First-principles data

Au₂Hg₃S₄ (#121) by r2SCAN+rVV10 => volumetric mass density 8.29 g/cm^3, E_compound − E_competing phases 90 meV atom⁻¹, E_coh per atom 2.55 eV per atom